Computed values

Nb2SnC MAX phase (P63/mmc)
functional: r2SCAN, quasi-harmonic to first order
direction-averaged linear expansion coefficient αL(300 K) computed with the r2SCAN functional: 7.6 10⁻⁶/K
average linear thermal expansion coefficient from 300 to 1000 K calculated with r2SCAN: 8.27 10⁻⁶/K
mode-averaged Grüneisen parameter at 300 K calculated with the r²SCAN functional: 1.69
αV BT (300 K, r²SCAN): 3.79 MPa/K
measured: linear thermal expansion coefficient 9.3 10⁻⁶/K (average over a and c axes, high-temperature diffraction)

Ruddlesden–Popper Ba₃Zr₂O₇
functional: HSE06 hybrid DFT
calculated minimum vertical gap between the valence and conduction bands: 4.86 eV

Al₅As₃Se₂S (Pmm2), carriers: both
functional: PBEsol, with HSE06's band energies
ambipolar carrier mobility: 110 cm²/(V s)

Sc₂In₂Se (R3̄m), wavelength: 633, thickness: 10
functional: DFT (PBEsol)
b* color value (+ yellow, − blue): 3
C* (CIE L*C*h): 7
solar absorption efficiency of a flat surface: 41 %
daylight transmittance at a film thickness of 10 nm: 35 %
width of the spectral range with hyperbolic behavior: 0.00 eV
reflectivity difference ΔR between polarisations at λ = 633 nm: 8 points